Calculated properties

BaCa2O9Si3 (space group P-1), elements: Ba and Ca | DFT-r2SCAN | lowest Ba–Ca antisite pair formation energy: 0.91 eV